First-principles data

## interface of KTaO3 with SrTi0.75Hf0.25O3 on KTaO3(001)
a dielectric-dependent hybrid with spin–orbit coupling results
hole barrier from the first layer into the second: -0.131 eV
calculated first layer's gap: 3.775 eV
calculated second layer's gap: 3.687 eV

## interface of Hg0.0625Mg0.9375S0.625Te0.375 with Al0.1875In0.8125As on InP(110)
HSE06 with spin–orbit coupling results
hole barrier from the first layer into the second: -0.926 eV
calculated first layer's gap: 2.583 eV
calculated second layer's gap: 0.773 eV